{"compound": "EuMg2Sb2", "space_group": "P-3m1", "system": "As substituting for Sb, 25% As", "method": "LDA", "electronic density of states near the Fermi level (within about 0.4 eV) [states/eV per atom]": 1.353, "near-E_F spin polarization [%]": 96.34, "M_tot per cell [μ_B]": 13.97, "largest on-site spin moment [μ_B]": 6.785}
{"compound": "Cu3As2O8", "space_group": "P-1", "method": "r²SCAN+rVV10", "remark": "not the ground state", "calculated maximum bandgap in the neighbourhood of the Fermi energy [eV]": 0.848, "calculated energy separation between the highest filled and lowest empty states [eV]": 0.848}
{"compound": "Ag5 Sc4 Zr1", "space_group": "P4/mmm, #123", "system": "(101) slab, thickness t = 9.9 Å", "method": "HSE06", "remark": "doubtful: it includes the strain energy of another functional's geometry", "specific surface energy [J/m^2]": 1.45}
{"compound": "Ca1 Ge6 Mg8 Sr1", "space_group": "I4/mmm, #139", "method": "optB86b-vdW", "calculated energy gap [eV]": 0.00}
{"compound": "Mg2 Sc1 Zn1", "space_group": "P4mm, #99", "method": "r2SCAN", "lattice parameter a [Å]": 3.166, "unit-cell parameter c [Å]": 8.132, "ρ [g cm⁻³]": 3.237, "average nearest-neighbor distance [Å]": 2.922, "minimum interatomic distance [Å]": 2.832}
{"compound": "La1 O6 Ru2 Sc1", "space_group": "R3, #146", "method": "LDA", "magnetic moment [μ_B/atom]": 0.20}
{"compound": "La4AsTe7", "space_group": "P-4m2", "system": "neutral As interstitial, 24-atom cell, from the pure elements", "method": "r²SCAN+SOC", "remark": "doubtful: it includes the strain energy of another functional's geometry", "E_f [eV]": 3.31}
{"compound": "CdSr3CaO5", "space_group": "Cm", "method": "HSE06", "calculated energy gap [eV]": 3.97}
{"compound": "D022 NbPd₃", "space_group": "I4/mmm, #139", "system": "Pt_Pd (site 1 of 2), sublattice concentration 1/27", "method": "SevenNet-l3i5 (machine-learned potential)", "ΔE_sub [eV]": -0.41}
{"compound": "Ba4 In1 Zn2", "space_group": "R-3m, #166", "system": "(10-11) slab, thickness t = 9.8 Å", "method": "BEEF-vdW", "electronic density of states near the Fermi level (within about 0.2 eV) [states/eV per atom]": 0.931}
{"compound": "Ag1 Cu9", "space_group": "P4/m, #83", "system": "V_Cu[0] (next to 12 Cu), 30 atoms/cell", "method": "r2SCAN", "mean outward NN displacement Δr around the defect [Å]": -0.024, "maximum displacement of a host atom from its unrelaxed position [Å]": 0.025}
{"compound": "dipotassium disulfide (KS)", "space_group": "P-62m, #189", "method": "PBEsol", "ΔH_f [eV/atom]": -0.96, "observed": "formation enthalpy = -432.2 kJ/mol for K2S2 (298 K)"}
{"compound": "Al1 Ca1 Pt2 Sc1", "space_group": "I-4m2, #119", "system": "Al_Sc[0], 25 atoms/cell", "method": "r2SCAN", "mean outward NN displacement Δr around the defect [Å]": -0.072, "maximum displacement of a host atom from its unrelaxed position [Å]": 0.082}
{"compound": "Ge1 Ni5", "space_group": "Cmmm, #65", "system": "(100) slab, thickness t = 5.3 Å", "method": "PBEsol", "electronic density of states near the Fermi level (within about 0.2 eV) [states/eV per atom]": 1.328, "near-E_F spin polarization [%]": -45.23, "largest on-site spin moment [μ_B]": 0.414}
{"compound": "Cs2PoI6", "space_group": "Fm-3m", "system": "(111) surface, 6.8 Å film", "method": "HSE06", "average nearest-neighbor distance [Å]": 3.216, "slab thickness d between the centres of the outermost atoms [Å]": 3.470, "minimum interatomic distance [Å]": 2.999}
{"compound": "Cu3Au-type TiPt₃", "system": "Co_Pt, sublattice concentration 1/24", "method": "PBEsol", "ΔE_sub [eV]": 0.45}